Calculated properties

Calculations on an In atom (bonded to 5 O and 1 H; to 6 O without the defect; 2.01 Å from the defect) at an O vacancy holding one H (charge +1; as H on metal; the missing O was bonded to 3 In; nearest metals In at 2.1 Å, In at 2.3 Å, In at 2.5 Å, Zn at 3.4 Å and In at 3.5 Å) in a-InGaZnO (In:Ga:Zn = 5:1:6) with DFT-r2SCAN (remark: such values missed their lab check, which had only other elements; a learned potential made the glass) yield a QCC C_Q for In-115 of -307 MHz and an EFG asymmetry parameter η of 0.32.
With HSE06 on r²SCAN geometries, we obtain for an In atom (bonded to 6 O; 3.07 Å from the defect) at interstitial H (charge +1; as a hydroxyl; nearest metals In at 2.5 Å, In at 2.5 Å, In at 2.6 Å, In at 2.9 Å and Ga at 3.0 Å) in amorphous In-Ga-O with In:Ga = 2:1 (remark: such values missed their lab check, which had only other elements; a learned potential made the glass) a QCC C_Q for In-115 of 176 MHz.